{"formula": "a CuInP2S6-type monolayer of AgInP2Se6", "case": "in a form with no polar shift, on its own relaxed lattice", "xc": "r²SCAN+rVV10", "remark": "not checked against measurements; it has no polar well", "energy relative to the polar phase [meV per 10-atom cell]": -0.01}
{"formula": "B3 AlAs", "case": "Si–vacancy complex (SiAl–VAs), charge 0, atom: Al with 3 As at 2.47 to 2.52 Å, 2.1 Å from the defect", "xc": "r²SCAN", "remark": "the vacancy's electrons may be shared out unevenly", "ground-state q_Bader(Al) [e]": 1.46, "change in Al Bader charge relative to the perfect crystal [e]": -0.53}
{"formula": "clean Ge(100)-p(2×2) with buckled dimers", "case": "Si atom (in Cl2Si; bonded to 2 Cl, and to 2 Ge of the surface) of the adsorbed product of the step SiCl3* → SiCl2* + Cl* (earlier: Si2Cl6 dissociates at its bond to SiCl3; SiCl3 = trichlorosilyl), coverage 0.78 per nm²", "xc": "HSE06 ΔSCF on r²SCAN+rVV10 geometries", "remark": "not checked against measurements; the product may have lower forms", "ΔEB(Si 2p3/2) relative to Si coordinated by 3 Cl and one Si in Si2Cl6 gas [eV]": -3.34}
{"formula": "α-cristobalite SiO2(101) surface with 4.9 single silanol groups per nm²", "case": "band of the bend of OH bonded to Si (the lower in wavenumber of 2 such; one mode per cell) at the reacting site after the step O-SiMe3* + SiH(NMe2)3 → O-SiH(NMe2)2* + SiMe3(NMe2) (earlier: SiMe3(NMe2) binds at O-H and loses NMe2 as HNMe2), 1.6 nm² cell", "xc": "r²SCAN+rVV10", "remark": "the product may have lower forms", "contribution of the assigned motion to the band [%]": 60}
{"formula": "2H-MoS2", "case": "N at the S position (NS), net spin 1 μB at charge 0 and 0 μB at charge -1", "xc": "HSE", "remark": "such energies were too low in their lab check", "vertical emission energy for radiative capture of an electron by the defect in charge state 0 [eV]": 1.06, "vertical optical transition energy for electron ionization at q = -1 [eV]": 1.12, "vertical transition energy for radiative hole capture, initial charge state -1 [eV]": 0.21, "vertical optical transition energy for hole ionization at q = 0 [eV]": 0.27}
{"formula": "clean Si(111)-(2×2) with adatoms", "case": "neutral Bi atom on Si's site, 1.54 nm² cell", "xc": "rev-vdW-DF2//r²SCAN+rVV10", "remark": "r2SCAN+rVV10 missed its lab check; the reference's carrier lies at the surface, so it depends on that one's depth", "ΔE_seg(6→adatom), negative = favourable [eV]": -2.27, "segregation energy from layer 6 to an outermost-layer site under an adatom, negative if favored [eV]": -1.47, "ΔE_seg(6→1, 3-fold site), negative = favourable [eV]": -1.94, "ΔE_seg(L6→L2), negative for favourable segregation [eV]": -0.81, "ΔE_seg from layer 6 to layer 3, negative when the atom prefers layer 3 [eV]": -0.47}
{"formula": "fluorinated monoclinic HfO2(-111), with 18.3 F per nm²", "case": "Cl atom (bonded to Ta; Cl-Ta 2.26 Å; one of 2 alike) of intact adsorbed TaCl5, coverage 0.76 per nm²", "xc": "r²SCAN ΔSCF on r²SCAN+rVV10 geometries", "remark": "its lab check passed, but had no case like this; the surface is metastable, as it has a lower form; partly dissociated, with a bond stretched by over 18%; a bond of the surface opens", "BE(Cl 2p3/2) relative to E_vac of the surface prior to adsorption (single-line experimental calibration) [eV]": 206.48}
{"formula": "gaseous SrH2", "case": "name: strontium dihydride", "xc": "binary-encounter-Bethe (BEB) theory on Hartree-Fock orbitals with an ωB97M-V threshold", "remark": "this method missed its lab check", "peak electron-impact total ionization cross section (TICS) [Å²]": 6.91}
{"formula": "clean silicon (001) 2×1 surface with SB steps of the rebonded type", "case": "reaction SnH4(g) → SnH3* + H* (dissociative adsorption) at the two atoms of the upper terrace's last dimer (bare Si and bare Si), 4.73 nm² cell", "xc": "HSE06-D3(BJ)//r²SCAN+rVV10", "remark": "not checked against measurements; a structure isn't fully relaxed; the steps were kept buckled, though a level form with spins is lower in some methods; the surface has already gained unpaired spins", "adsorption energy prior to reaction, negative for binding [eV]": -0.65}
{"formula": "V_O–F pair near the Al2O3/GaN(0001) heterointerface", "case": "1.1 Å into the amorphous Al2O3 from interface 1, the Ga face, (0001), of GaN against Al2O3", "xc": "TASK", "remark": "one site in one model; includes a wider rearrangement of the stack; its depth differs with its charge; the same calculation in HSE06 missed its lab check", "E(+1/-1) − EV, with EV of GaN [eV]": 2.80}
{"formula": "scission of surface-bound Ru(CH2CHCHCH2)(CO)3 into surface-bound Ru(CH2CHCHCH2)(CO)2 and CO on Ru(0001) predosed with H to 10.1 atoms/nm²", "case": "1.59 nm² cell", "xc": "RPBE//rev-vdW-DF2", "remark": "a ligand is bound by another atom than usual; the search may have missed a lower arrangement of the layer", "barrier height from the adsorbed reactant to the transition state [eV]": 0.29}
{"formula": "zinc-blende BN", "case": "C–O complex (CB–ON), charge -1, spin 1/2, about Cs symmetry, nucleus: B with 4 N at 1.55 to 1.61 Å, 2.6 Å from the atom with the most spin, mean of 2 alike", "xc": "r²SCAN on HSE06 geometries", "nuclear quadrupole coupling constant of ¹¹B [MHz]": 0.44, "Voronoi spin population of the atom [electrons]": 0.018}
{"formula": "O on the N sublattice near the interface of an Al0.25Ga0.75N film pseudomorphic to GaN(0001)", "case": "3.4 Å into the Al0.25Ga0.75N from interface 1, the Ga face, (0001), of GaN against Al0.25Ga0.75N", "xc": "r²SCAN", "remark": "one site in one model; shallow levels aren't counted", "lowest-energy charge state over the entire GaN bandgap [e]": 1}
{"formula": "beta-Si3N4", "case": "C–Si complex (CN–SiN), charge +1, spin 1/2, on the N site with 3 Si at a mean 1.73 Å and the N site with 3 Si at a mean 1.73 Å, about C1 symmetry, nucleus: Si with 3 N at 1.70 to 1.72 Å and 1 Si at 2.21 Å, 2.21 Å from the atom with the most spin", "xc": "r²SCAN on HSE06 geometries", "remark": "this charge is never the stable one", "Voronoi spin population of the atom [electrons]": 0.034}
{"formula": "the reaction MoBr4* → MoBr3* + Br* on Mo(110) precovered with 10.7 Si per nm²", "case": "1.12 nm² cell", "xc": "harmonic transition-state theory on rev-vdW-DF2", "remark": "this method missed its lab check on clean surfaces' barriers; no saddle was found on the path; may be too fast, as any rise to the separated fragments isn't counted", "decadic logarithm of the forward rate coefficient in s⁻¹ at 200 °C": 11.7, "decadic logarithm of the forward rate coefficient in s⁻¹ at 300 °C": 12.0, "decadic logarithm of the forward rate coefficient in s⁻¹ at 400 °C": 12.2, "log10 of the reactive sticking probability at 300 °C": 0.0}
{"formula": "hexagonal MoS2 (2H, P63/mmc) with 6.25% Cl occupancy of the S site (2.3×10²¹ Cl atoms/cm³)", "case": "bulk layered crystal, periodic array of neutral dopants, at the undoped r2SCAN+rVV10 lattice, site symmetry 3m, no spin-orbit coupling", "xc": "r²SCAN on r²SCAN+rVV10 geometries", "remark": "not checked against measurements; another form is close in energy, and other methods may prefer it; its carriers are neither clearly free nor bound", "doping-induced shift of the lowest sublevel of the split conduction band edge (majority spin) [eV]": -0.541, "spectral weight of the lowest-energy component of the split conduction band edge Ec for majority-spin electrons [%]": 16, "2nd-lowest majority-spin CBM sublevel shift (doped minus undoped) [eV]": -0.197, "w2 of the split conduction band minimum (majority spin) [%]": 33, "majority-spin shift of the third-lowest conduction-band-edge sublevel upon doping [eV]": -0.095, "spectral weight of the third-lowest component of the split conduction band edge, spin majority [%]": 25}
{"formula": "surface reaction CH3OH* → CH3O* + H* over Ir(211) in the presence of 1.6 adsorbed acac groups per nm²", "case": "1.82 nm² cell, acac: acetylacetonate", "xc": "r²SCAN+rVV10//rev-vdW-DF2", "remark": "the same calculation in rev-vdW-DF2 missed its lab check on clean surfaces' barriers; the layer has a lower arrangement that the search missed; the barrier may be too high, as the path starts above the reactants' lowest state; the search may have missed a lower arrangement of the layer; any barrier to entering the layer is left out", "ETS relative to the gas-phase reactant [eV]": -0.30}
{"formula": "HfZrO4", "sg": "Pc, monoclinic", "case": "C at the O position (CO), on the O site with 2 Hf + 2 Zr neighbours at a mean 2.19 Å, and after taking an electron on the O site with 2 Hf + 2 Zr neighbours at a mean 2.19 Å, net spin 0 μB at charge +4 and 1 μB at charge +3, in a metastable form at charge +3", "xc": "r²SCAN", "remark": "it has rearranged away from the named sites; such energies were too low in their lab check", "vertical optical transition energy for electron ionization at q = +3 [eV]": 2.23}
{"formula": "the gas-phase ligand exchange InHF2 + BH3 → InH2F + BH2F", "xc": "PW6B95-D3(BJ)//ωB97X-D3(BJ)", "remark": "not checked against measurements", "ΔH_rxn at 298 K [kJ mol⁻¹]": -98.6}
{"formula": "isolated Ru adatom on Pt(111) under 1.5% biaxial compressive strain", "xc": "GGA-PBEsol", "remark": "not checked against measurements", "ΔE_hop, easy direction [eV]": 0.222}
{"formula": "amorphous ternary oxide containing gallium and zinc in a mole ratio of 1 to 2", "case": "O atom (bonded to 1 Ga and 2 Zn at 1.84 to 2.12 Å), defect-free, quenched sample 4", "xc": "r²SCAN with semicore states", "remark": "such values missed their lab check; a learned potential made the glass", "¹⁷O quadrupole coupling constant (C_Q) [MHz]": 3.22}
{"formula": "bare Al(111)", "case": "N atom (bonded to 2 C and Si) of intact adsorbed SiMe2(NMe2)2, coverage 0.91 per nm²", "xc": "r²SCAN ΔSCF on r²SCAN+rVV10 geometries", "remark": "not checked against measurements; the hole is probably overscreened in this small cell; a charge-transfer final state, so the main line may lie higher", "work-function-corrected N 1s BE shift (adsorbate-free surface Φ added) relative to N bonded to 2 C and Si in gas-phase Me2Si(NMe2)2 [eV]": 0.71, "final-state (screening) part of the N 1s shift (relative to N bonded to 2 C and Si in gaseous SiMe2(NMe2)2, after adding the adsorbate-free surface's work function) [eV]": -0.98}
{"formula": "CoSi", "sg": "P213", "case": "Cl migration by the interstitial mechanism", "xc": "r²SCAN+rVV10 + harmonic transition-state theory on rescaled r²SCAN geometries and vibrations", "remark": "not checked against measurements; the small cell strains the interstitial, raising its energy; the small cell strains the saddle, raising its energy; one saddle of the network is mostly a move of host atoms, with an assumed prefactor; an unconverged hop may be higher; a lower path may have been missed; most of the impurity would be trapped at vacancies, so a measured diffusivity would be lower", "common logarithm of the diffusion constant in m² s⁻¹ at 100 °C": -16.7, "common logarithm of the diffusion constant in m² s⁻¹ at 400 °C": -12.6, "common logarithm of the diffusion constant in m² s⁻¹ at 800 °C": -10.7, "effective activation energy of diffusivity, −kB d(ln D)/d(1/T), at 400 °C [eV]": 0.68, "base-10 logarithm of the Arrhenius prefactor for diffusion in m²/s at 400 °C": -7.5}
{"formula": "H3PO4-assisted SiF3-NHSiF3 + H2O reaction (aqueous Si–N cleavage, silicon nitride cluster model)", "case": "3 further explicit waters, etchant at 1 mol/L, associative path", "xc": "ωB97M-V/C-PCM//B3LYP-D4", "remark": "this method missed its lab check", "Gibbs free energy of association of the separated reactants into the reactant complex at 25 °C [kJ mol⁻¹]": 25.8, "ΔG of the first intermediate (adduct) vs. separated reactants at 25 °C [kJ mol⁻¹]": 5.7, "free energy of the Si–O bond-forming/H-transfer transition state TS2 at 25 °C relative to the reactants at infinite separation [kJ mol⁻¹]": 39.1, "ΔG(IM2) relative to isolated reactants (adduct, T = 25 °C) [kJ mol⁻¹]": 18.2, "Gibbs energy ΔG of transition state 3 (involving 2 hydrogen transfers) at 25 °C referenced to the reactants at infinite separation [kJ mol⁻¹]": 46.3, "Gibbs energy of the third reaction intermediate (adduct) minus the summed Gibbs energies of the individual reactants at 25 °C [kJ mol⁻¹]": -9.9}
{"formula": "β-Ga2O3", "sg": "C2/m, monoclinic", "case": "Be–Mg complex (BeGa–MgGa), charge -1, spin 1/2, on the Ga site with 4 O at a mean 1.84 Å and the Ga site with 6 O at a mean 2.00 Å, about C1 symmetry, nucleus: Ga with 4 O at 1.81 to 1.91 Å, 1.91 Å from the atom with the most spin", "xc": "r²SCAN on HSE06 geometries", "e²qQ/h for ⁶⁹Ga [MHz]": 26.3, "Voronoi spin population of the atom [electrons]": -0.008}
{"formula": "TaSi2", "sg": "P6222", "case": "added Cd atom, having taken the site of one Si, which it pushed off", "xc": "r²SCAN", "local magnetic moment on Cd [μ_B]": 0, "relaxation volume [Å3]": 26.3, "minimum Cd-Si distance [Å]": 2.52, "minimum Cd-Ta distance [Å]": 2.72}
{"formula": "hexagonal ZrB2", "sg": "P6/mmm, hexagonal", "case": "Os at the Zr position (OsZr), rich limits set by the pure elements or spontaneous vacancies, ignoring other compounds", "xc": "PBEsol on r²SCAN geometries", "remark": "not checked against measurements; may not be converged with the cell's size", "solution energy of Os under Zr-rich conditions, relative to bulk Os [eV]": 5.16, "solution energy of Os under B-rich conditions, relative to bulk Os [eV]": 1.91}
{"formula": "monoclinic ZrO2", "sg": "P21/c", "case": "Mg on Zr's site next to Y on Zr's site, charge 0, spin 1/2, about C1 symmetry, nucleus: Zr with 7 O at 2.06 to 2.32 Å, 2.32 Å from the atom with the most spin", "xc": "DD-PBE0 on HSE06 geometries", "remark": "the isotropic part lacks core polarization", "⁹¹Zr anisotropic hyperfine coupling constant b (A∥ = a + 2b) [MHz]": -0.56}
{"formula": "TiN(100) (clean surface)", "case": "surface N atom (bonded to 5 Ti, and to Si of the adsorbate; 0.1 Å above the adsorbate-free surface's top heavy atom) beside the adsorbed product of the step SiH3(NSi2H6) → SiH3* + NSi2H6*, coverage 0.86 per nm²", "xc": "r²SCAN+rVV10", "remark": "the program warned about the relaxation's electronic state; the product may have lower forms", "N-Ti bond length (min) [Å]": 2.23, "distance from N to its farthest bonded Ti neighbor [Å]": 2.27, "bond length between surface N and adsorbate Si [Å]": 1.73}
{"formula": "Sn on In's site with added F near the interface of amorphous HfO2 on amorphous In2O3", "case": "3.0 Å into the amorphous In2O3 from interface 1", "xc": "HSE", "remark": "one site in one model; not checked against measurements", "Eb(F) at constant q = +1 (vs. free F atom, Eb > 0 means bound) [eV]": 2.15, "F binding energy with EF at the conduction band edge of a-In2O3 (free-atom reference, positive = bound) [eV]": 3.31}
{"formula": "amorphous ternary oxide containing gallium and zinc in a mole ratio of 2 to 1", "case": "Ga atom (bonded to 4 O; 3.15 Å from the defect) at interstitial H (charge -1; as H on metal; nearest metals Ga at 1.5 Å, Ga at 2.5 Å, Ga at 2.8 Å, Ga at 3.0 Å and Ga at 3.1 Å)", "xc": "LAK on r²SCAN geometries", "remark": "such values missed their lab check; a learned potential made the glass; usually not the lowest form at this charge", "C_Q(⁷¹Ga) [MHz]": 17.1}
{"formula": "gaseous NiF(dmamp)", "case": "name: (1-dimethylamino-2-methyl-2-propoxo)fluoronickel", "xc": "binary-encounter-Bethe (BEB) theory on G0W0 levels//ωB97X-D3(BJ)", "remark": "not checked against measurements", "total EI cross section (10 eV) [Å²]": 0.0770, "total EI cross section (12 eV) [Å²]": 0.571, "total EI cross section (15 eV) [Å²]": 2.35, "total EI cross section (20 eV) [Å²]": 7.05, "total EI cross section (30 eV) [Å²]": 14.6, "total EI cross section (50 eV) [Å²]": 21.8}